First-principles data

We ran HSE06 on r2SCAN+rVV10 geometries on wurtzite AlN with Nd on 4.17% of the cation sites (stress-free, one quasi-random Al46Nd2N48 cell, uniform polarization reversal through the layered hexagonal structure) (remark: 4f levels left out) and found that its calculated band gap (at the transition state) is 4.26 eV.
We ran HSE06 on r2SCAN+rVV10 geometries on tetragonal (P42/nmc) HfO2 with Ba on 6.25% of the cation sites and Ta on 12.5% of the cation sites (stress-free, one quasi-random Hf26Ta4Ba2O64 cell) (remark: not checked against measurements; the tetragonal cell is distorted, and is tetragonal only on average) and found that its calculated band gap (counting any defect levels) is 4.92 eV.
When an anatase-type TiO2–SiO2 superlattice with (001) stacking (space group C2, fully relaxed cell, 5/1 cation-plane repeat) is calculated with DFT-LDA (remark: not checked against measurements; functionals give different space groups), the calculated band gap is 1.76 eV.
We ran HSE06 on r2SCAN+rVV10 geometries on Pbca-type antipolar HfO2 with a cation-site La fraction of 6.25% and a compensating O-site vacancy fraction of 1.56%, dopants filled successively into adjacent cation planes normal to the polar-phase b axis (no external stress, supercell composition Hf30La2O63) (remark: not checked against measurements) and found that its calculated band gap (counting any defect levels) is 5.74 eV.
We ran HSE06 on r2SCAN+rVV10 geometries on NaCl-type GaN with 4.17% Li and 8.33% Ti substitution on the cation sublattice (fully relaxed, single Ga42Ti4Li2N48 SQS) (remark: this method missed its lab check) and found that its calculated band gap (counting any defect levels) is 2.36 eV.
When polar orthorhombic (Pca21) HfO2 with Sc on 3.12% of the cation sites and P on 3.12% of the cation sites (fully relaxed, single Hf30ScPO64 SQS) is calculated with r²SCAN (remark: not checked against measurements), the calculated band gap (counting any defect levels) is 4.77 eV.